Calculations on a N interstitial in Ni [Fm-3m] (ferromagnetic phase, N at its ground-state site, 6 Ni in its first shell) with RPBE yield a nearest N–Ni separation of 1.86 Å and a N offset from the nearest ideal Ni position of 1.78 Å.